Calculated properties

## pair of neutral Cs atoms in vacuum, lowest-energy state found, with respect to the isolated atoms
scalar-relativistic ωB97M-V results
remark: not checked against measurements
energy relative to the separated atoms at R = 3.75 Å: -0.295 eV
energy relative to the separated atoms at R = 4 Å: -0.441 eV

## isolated system of one neutral thallium atom and one neutral bismuth atom, lowest-energy state found, with respect to the isolated atoms
scalar-relativistic CCSD(T) results
remark: not checked against measurements; less sure, as one determinant describes the pair poorly
energy relative to the separated atoms at R = 0.9 Å: 702.7 eV

## an isolated pair of neutral Be and Sb atoms, lowest electronic state found, relative to the separate atoms
scalar-relativistic r²SCAN results
remark: not checked against measurements
energy relative to the separated atoms at R = 0.9 Å: 66.67 eV
energy relative to the separated atoms at R = 1 Å: 44.11 eV
energy relative to the separated atoms at R = 1.1 Å: 29.91 eV
energy relative to the separated atoms at R = 1.2 Å: 20.51 eV
energy relative to the separated atoms at R = 1.3 Å: 14.04 eV
energy relative to the separated atoms at R = 1.4 Å: 9.492 eV

## isolated system of one neutral antimony atom and one neutral tellurium atom, lowest-energy state found, with respect to the isolated atoms
scalar-relativistic ωB97M-V results
remark: not checked against measurements
energy relative to the separated atoms at R = 1.4 Å: 58.56 eV
energy relative to the separated atoms at R = 1.5 Å: 39.25 eV
energy relative to the separated atoms at R = 1.6 Å: 25.89 eV
energy relative to the separated atoms at R = 1.8 Å: 9.948 eV
energy relative to the separated atoms at R = 2 Å: 2.248 eV
energy relative to the separated atoms at R = 2.2 Å: -1.150 eV

## isolated system of one neutral calcium atom and one neutral titanium atom, lowest-energy state found, with respect to the isolated atoms
scalar-relativistic PBE0 results
remark: not checked against measurements
energy relative to the separated atoms at R = 0.5 Å: 902.8 eV
energy relative to the separated atoms at R = 0.6 Å: 534.3 eV
energy relative to the separated atoms at R = 0.7 Å: 317.5 eV
energy relative to the separated atoms at R = 0.8 Å: 188.8 eV
energy relative to the separated atoms at R = 0.9 Å: 119.3 eV
energy relative to the separated atoms at R = 1 Å: 79.42 eV

## isolated system of one neutral antimony atom and one neutral rhenium atom, lowest-energy state found, with respect to the isolated atoms
scalar-relativistic r²SCAN results
remark: not checked against measurements
energy relative to the separated atoms at R = 0.9 Å: 467.8 eV
energy relative to the separated atoms at R = 1 Å: 297.2 eV

## isolated system of one neutral rhodium atom and one neutral mercury atom, lowest-energy state found, with respect to the isolated atoms
scalar-relativistic PBE0 results
remark: not checked against measurements
energy relative to the separated atoms at R = 2.6 Å: -0.425 eV

## isolated system of one neutral rubidium atom and one neutral antimony atom, lowest-energy state found, with respect to the isolated atoms
scalar-relativistic LDA results
remark: not checked against measurements
energy relative to the separated atoms at R = 0.7 Å: 950.0 eV
energy relative to the separated atoms at R = 0.8 Å: 575.5 eV
energy relative to the separated atoms at R = 0.9 Å: 357.8 eV
energy relative to the separated atoms at R = 1 Å: 231.5 eV
energy relative to the separated atoms at R = 1.1 Å: 154.8 eV
energy relative to the separated atoms at R = 1.2 Å: 105.6 eV